Computed values

Ti$_{2}$Pt$_{2}$Cu$_{2}$InAl (P$\bar{4}$m2) was studied in PET-OMat-S (machine-learned potential) (remark: without LO-TO splitting), where its highest optical phonon frequency at Γ equals 298 1/cm. Within MACE-MPA-0 (machine-learned potential), BaFe$_{2}$Si$_{2}$N (I4/mmm) (remark: without LO-TO splitting) is found to have a highest optical phonon frequency at Γ of 691 1/cm. Within MACE-MPA-0 (machine-learned potential), PbZnSnS3 (P3m1) (remark: doubtful: it relaxed to a cell whose proportions differ from the given one's by over 8%; without LO-TO splitting) is found to have a highest optical phonon frequency at Γ of 267 1/cm. Within GGA-PBEsol, zinc dioxide (Pa$\bar{3}$) (under biaxial strain of +0.5% in the (110) plane) (remark: without LO-TO splitting) is found to have a highest optical phonon frequency at Γ of 866 1/cm.